{"compound": "Al3As2PO12", "space_group": "C2", "method": "GGA-PBE", "remark": "doubtful: it includes the strain energy of another functional's geometry", "AlAsO4–AlPO4 mixing energy (P3121 endmembers as reference) [meV/atom]": 0.870}